Calculated properties

Task: estimate the transition-state theory on ωB97M-V//r2SCAN+rVV10 result for the reaction O-H* + Hf(NEtMe)4 → O-Hf(NEtMe)3* + HNEtMe (Hf(NEtMe)4 = tetrakis(ethylmethylamido)hafnium) at a full inhibitor layer of ethanol (bound by EtOH + OH* → C2H5O* + H2O; 5.9 per nm²) on amorphous HfO2 surface with an OH density of 6.7 nm⁻² (1.19 nm² slab cell, gas phase at 10 Pa) (remark: not checked against measurements; a lower path may exist; crowded by its periodic images; from a constrained structure, not a true saddle; one patch of a glass that a learned potential made; with estimated vibrations).
Answer: log10 of the rate constant of the reaction from the adsorbed state in s⁻¹ (250 °C) -38.6

Task: estimate the transition-state theory on optB88-vdW//r2SCAN+rVV10 result for the reaction Rh(acac)3 → Rh(acac)2* + acac* (Rh(acac)3 = tris(acetylacetonato)rhodium) at a full inhibitor layer of aniline (bound by aniline → C6H6N* + ½ H2; 1.9 per nm²) on clean Ru(0001) surface (1.57 nm² slab cell, gas phase at 10 Pa) (remark: not checked against measurements; with estimated vibrations).
Answer: log10 of the rate constant of the reaction from the adsorbed state in s⁻¹ (250 °C) -10.7

Q: What does transition-state theory on optB88-vdW//r2SCAN+rVV10 give for the reaction RuCp2 → Ru(C5H5)* + C5H5* (RuCp2 = bis(cyclopentadienyl)ruthenium) on W(110)-(2×1)-O (0.5 ML, threefold hollow sites) (1.13 nm² slab cell, gas phase at 10 Pa) (remark: r2SCAN+rVV10 missed its lab check on sticking probabilities; a lower path may exist; the saddle may be that of another motion; with estimated vibrations)?
A: The log10 of the rate constant of the reaction from the adsorbed state in s⁻¹ (250 °C) is -1.6.

Task: estimate the transition-state theory on rev-vdW-DF2//r2SCAN+rVV10 result for the reaction O-H* + Ru(EtCp)(dmpd) → O-Ru(EtCp)* + Hdmpd (Ru(EtCp)(dmpd) = (2,4-dimethylpentadienyl)(ethylcyclopentadienyl)ruthenium) at a full inhibitor layer of (dimethylamino)trimethylsilane (bound by SiMe3(NMe2) + H* → SiC3H9* + C2H7N; 2.8 per nm²), less one molecule per cell, on amorphous SiO2 with 4.1 OH per nm² (1.45 nm² cell, gas at 10 Pa) (remark: not checked against measurements; from a constrained structure, not a true saddle; one patch of a glass that a learned potential made; the slab has a lower form; the top may be a constrained point on the way into the layer; with estimated vibrations).
Answer: log10 of the rate constant of the reaction from the adsorbed state in s⁻¹ (250 °C) -5.1, log10 of the reverse rate constant in s⁻¹ (250 °C) 3.7 and log10 of the reaction probability per collision (250 °C) -18.3

Task: estimate the transition-state theory on rev-vdW-DF2//r2SCAN+rVV10 result for the reaction O-[C3H9Si]* + ZnEt2 → O-ZnEt* + [C3H9Si]Et (ZnEt2 = diethylzinc) at a full inhibitor layer of (dimethylamino)trimethylsilane (bound by SiMe3(NMe2) + H* → SiC3H9* + C2H7N; 2.7 per nm²), less one molecule per cell, on amorphous Al2O3 surface with an OH density of 7.2 nm⁻² (1.11 nm² slab cell, gas phase at 10 Pa) (remark: not checked against measurements; one patch of a glass that a learned potential made; the slab has a lower form; with estimated vibrations).
Answer: log10 of the rate constant of the reaction from the adsorbed state in s⁻¹ (250 °C) -9.8

Task: estimate the transition-state theory on rev-vdW-DF2//r2SCAN+rVV10 result for the reaction AlEt3 → AlEt2* + Et* (AlEt3 = triethylaluminium) at a full inhibitor layer of aniline (bound by aniline → C6H6N* + ½ H2; 5.4 per nm²), less one molecule per cell, on clean Cu(111) surface (1.48 nm² slab cell, gas phase at 10 Pa) (remark: not checked against measurements; from a constrained structure, not a true saddle; with estimated vibrations).
Answer: log10 of the rate constant of the reaction from the adsorbed state in s⁻¹ (250 °C) -20.5

Task: estimate the transition-state theory on HSE06-D3(BJ)//r2SCAN+rVV10 result for the reaction [C6H6N]* + MoCl5 → Cl* + [C6H6N]MoCl4 at a full inhibitor layer of aniline (bound by aniline + OH* → C6H6N* + H2O; 3.3 per nm²), less one molecule per cell, on hydroxylated hexagonal La2O3(0001), with 10.0 OH per nm² (1.20 nm² cell, gas at 10 Pa) (remark: not checked against measurements; its electronic state is in doubt; the adsorbed precursor is ionized, so this holds only at about one per cell; the slab has a lower form; the surface has many forms, and lower ones may exist; with estimated vibrations).
Answer: log10 of the rate constant of the reaction from the adsorbed state in s⁻¹ (400 °C) 9.0

Q: What does transition-state theory on rev-vdW-DF2//r2SCAN+rVV10 give for the reaction Ru(EtCp)(NC4H4) → Ru(EtCp)* + NC4H4* (Ru(EtCp)(NC4H4) = (ethylcyclopentadienyl)(pyrrolyl)ruthenium) at a full inhibitor layer of butanethiol (bound by BuSH → C4H9S* + ½ H2; 5.6 per nm²), less one molecule per cell, on pristine (100) surface of TiN (1.78 nm² slab cell, gas phase at 10 Pa) (remark: not checked against measurements; from a constrained structure, not a true saddle; the reference layer relaxed to a lower form; with estimated vibrations)?
A: The log10 of the rate constant of the reaction from the adsorbed state in s⁻¹ (250 °C) is -31.7.

Task: estimate the transition-state theory on HSE06-D3(BJ)//r2SCAN+rVV10 result for the reaction O-H* + Ru(EtCp)2 → O-Ru(EtCp)* + EtCpH (Ru(EtCp)2 = bis(ethylcyclopentadienyl)ruthenium) at a full inhibitor layer of (dimethylamino)trimethylsilane (bound by SiMe3(NMe2) + H* → SiC3H9* + C2H7N; 2.5 per nm²) on a-Si2N2O (NH2: 1.7 nm⁻², OH: 3.4 nm⁻², NH: 3.4 nm⁻²) (1.18 nm² slab cell, gas phase at 10 Pa) (remark: not checked against measurements; from a constrained structure, not a true saddle; its edge-sharing tetrahedra may be unusually reactive; one patch of a glass that a learned potential made; the slab has a lower form; with estimated vibrations).
Answer: log10 of the rate constant of the reaction from the adsorbed state in s⁻¹ (250 °C) -35.7

Task: estimate the transition-state theory on optB88-vdW//r2SCAN+rVV10 result for the reaction N-H* + HfCl4 → N-HfCl3* + HCl at a full inhibitor layer of octylphosphonic acid (bound by OctPO3H2 + NH2* → PC8H18O3* + NH3; 4.3 per nm²) on amorphous Si3N4 with 4.3 NH2 and 4.3 NH per nm² (1.16 nm² cell, gas at 10 Pa) (remark: not checked against measurements; from a constrained structure, not a true saddle; its edge-sharing tetrahedra may be unusually reactive; one patch of a glass that a learned potential made; the slab has a lower form; with estimated vibrations).
Answer: log10 of the rate constant of the reaction from the adsorbed state in s⁻¹ (250 °C) -26.6

Q: What does transition-state theory on ωB97M-V//r2SCAN+rVV10 give for the reaction Ru(cymene)(chd·H)* + H2 → Ru(chd·H)(H2)* + cymene (with the co-reactant's H-H bond parted) on hydroxylated monoclinic ZrO2(-111), with 4.5 bridging OH per nm², carrying the product of O-H* + Ru(cymene)(chd) → O-Ru(cymene)(chd·H)* (1.33 nm² slab cell, gas phase at 10 Pa) (remark: not checked against measurements; a higher saddle may lie on the way; a lower path may exist; the saddle covers only part of the step)?
A: The log10 of the rate constant of the reaction from the adsorbed state in s⁻¹ (250 °C) is 4.0.